Calculations on electron transport in Cd₂TeSe [I4̄2d] with HSE06 + spin-orbit coupling yield a thermoelectric power at 900 K and a carrier density of 1e+18 cm⁻³ of -355 uV/K and a thermoelectric power at 900 K and a carrier density of 1e+19 cm⁻³ of -173 uV/K.
With r2SCAN, we obtain for ZrNi₂Al₅ [I4/mmm] a plasma energy ħω_p of 4.2 eV, an RMS Fermi speed of 0.58 ×10⁶ m/s, a DOS at E_F summed over both spin channels of 0.29 per eV per atom, an electron–phonon mass-enhancement parameter λ of 0.21, a transport e-ph coupling strength (λ_tr) of 0.24 and a phonon energy ħω where cumulative λ_tr(ω) reaches λ_tr/2 of 21 meV.
Calculations on Al₂Se₅ [C2/m] with r²SCAN and r²SCAN+rVV10 (remark: has imaginary modes) yield an electronic contribution to the dielectric constant of 7.86, a refractive index of 2.80, a linear birefringence of 1.221, an electronic zero-frequency reflectivity R(0) of 0.225, an electronic polarizability α_e of 29.0 Å³ per formula unit and a highest longitudinal-optic (LO) polar mode frequency of 441 cm^-1.
With r2SCAN, we obtain for EuMoO₄F [P2₁/c] (at T = 600 K) a frequency at which the normalised accumulated lattice thermal conductivity reaches 50% of 44 cm^-1 and a frequency at which the normalised accumulated lattice thermal conductivity reaches 90% of 743 cm^-1.
Calculations on ZnS₂O₇ (zinc disulfate) [P1̄] with r2SCAN yield a highest phonon frequency ω_max of 1361 cm^-1, a frequency of the uppermost LO branch as q → 0 of 1361 cm^-1, an average phonon frequency of 518 cm^-1, a Debye temperature from the mean phonon frequency of 993 K, a widest gap in the phonon density of states of 223 cm^-1 and a zero-point vibrational energy of 96.2 meV atom⁻¹.
Calculations on the V 2p3/2 core level of tetragonal scheelite BiVO4 [I41/a] with HSE06 yield a binding energy relative to the valence band maximum of 514.37 eV.
Calculations on InGaF₆ [R3̄] with HSE06 yield an electronic contribution to the dielectric constant of 2.17, a refractive index of 1.47, a linear birefringence of 0.011, an electronic zero-frequency reflectivity R(0) of 0.037 and an electronic polarizability α_e of 6.95 Å³ per formula unit.
Calculations on Mg₂PdF₈ [C2/m] with r2SCAN yield a √⟨u_a²⟩ of Mg at 298 K of 0.084 angstrom, an rms displacement of Mg along the b axis at 298 K of 0.085 angstrom, a √⟨u_c²⟩ of Mg at 298 K of 0.090 angstrom, a √⟨u_a²⟩ of Pd at 298 K of 0.076 angstrom, an rms displacement of Pd along the b axis at 298 K of 0.066 angstrom and a √⟨u_c²⟩ of Pd at 298 K of 0.081 angstrom.